Cr3Mn3O8 (space group C2/m), vanadium at the Cr position (site 1 of 2), 1-in-6 replacement by N12 (remark: not the ground state; doubtful: the moment doesn't fit the electron count, so bands are partly filled on this k-mesh) → net spin moment of the cell 39.84 μB, largest spin moment on one atom 4.275 μB
iron trigallide (space group P42/mnm), Au at the Ga position (2-fold site), Au doping level: 8.33% by EV93 (remark: doubtful: the moment doesn't fit the electron count, so bands are partly filled on this k-mesh) → net spin moment of the cell 1.875 μB, largest spin moment on one atom 1.198 μB
KNbO3 (space group Amm2), Si substituting for O (6-fold site), 1 in 18 by r²SCAN → net spin moment of the cell 2 μB
O9Pb3TiZr2 (space group P3m1), neutral vacancy on the Pb sublattice (site 1 of 3), supercell size: 30 atoms by r2SCAN+rVV10 (remark: doubtful: the moment doesn't fit the electron count, so bands are partly filled on this k-mesh) → net spin moment of the cell 1.879 μB, largest spin moment on one atom 0.230 μB
CoMn2O6, neutral vacancy on the O sublattice (next to 1 Co and 2 Mn) in a sheet, supercell size: 27 atoms by HISS (remark: not the ground state) → net spin moment of the cell 21 μB, largest spin moment on one atom 2.819 μB
Bi2S2Te (space group R3m), Ti at the Bi position (next to 3 S and 3 Te), 1-in-14 replacement by HSE06+D3(BJ) → net spin moment of the cell 1 μB, largest spin moment on one atom 0.762 μB
potassium hexafluoroiridate(IV) (space group P-3m1), neutral vacancy on the F sublattice, supercell size: 27 atoms by GAM → net spin moment of the cell 2 μB, largest spin moment on one atom 0.601 μB
H4N2Sr (space group Fddd), Sc at the Sr position, 1-in-4 replacement by MS0 (remark: doubtful) → net spin moment of the cell 0.333 μB, largest spin moment on one atom 0.011 μB